Calculated properties

tetragonal InSc3Zn2 (space group #123) by PBEsol => elastic constant C33 104.5 GPa, elastic constant C44 71.92 GPa, Poisson's ratio (Hill average) 0.268, longitudinal speed of sound in a polycrystal 5.053 km/s, transverse speed of sound in a polycrystal 2.846 km/s, elastic Debye temperature 352.1 K